Calculations on Cd on In's site in zinc-blende InP (space group F-43m) (charge -1) with HSE06 yield an on-site force constant of Cd (in any direction) of 6.2 eV/Å².
With r2SCAN, we obtain for cadmium substituting for silicon in 3C-silicon carbide (space group F4̄3m, no. 216) (net charge -2 e) an on-site force constant of Cd (in any direction) of 15.9 eV/Å².